Computed values

RhHgPb4 (I422), +0.75% uniaxial strain along [100] by PBE -> density of states within about 0.2 eV of the Fermi level 0.594 states/eV per atom, energy relative to the unstrained cell 0.155 meV/atom, uniaxial stress, positive in tension 0.291 GPa
Ba7FePt2O12 (R32) by PBE+U -> net moment 0.18 μB per atom
V3S4Se2 (#164), under uniaxial strain of +0.5% in the [11-20] direction by LDA (remark: doubtful) -> density of states within about 0.2 eV of the Fermi level 0.765 states/eV per atom
ZrPtSe2Te2, isolated sheet by PBEsol (remark: doubtful) -> work function 4.49 eV
Pt4Co2Ge3 (#38), biaxial ε∥ = -0.5%, (001) plane by MACE-MPA-0 (machine-learned potential) -> energy relative to the unstrained cell 0.433 meV/atom, mean in-plane stress, positive in tension -0.979 GPa
Si2CGe (#115) by PET-OMat-S (machine-learned potential) -> energy of formation 0.29 eV per atom
AgCoO2 (#166) by r2SCAN (remark: without LO-TO splitting) -> top optical phonon 665 cm⁻¹
WMoSe4, isolated sheet, under an in-plane biaxial strain of +1% by rSCAN -> mean electron mass 0.40 electron masses
CuPt (P4/mmm) by r2SCAN (remark: doubtful) -> density of states within about 0.2 eV of the Fermi level 0.824 states/eV per atom
Au2In6Bi (#164) by PBEsol -> volume 26.2 Å³ per atom
ZrI5 (#63) by HSE03 -> theoretical band gap 0.00 eV
NbW3 (Ama2) by PBE -> energy of formation 0.07 eV per atom